DFT results

r²SCAN run on Sr2Sb2O7 (Fd-3m), (2 1 1) surface finished: surface energy γ = 1.5 J/m^2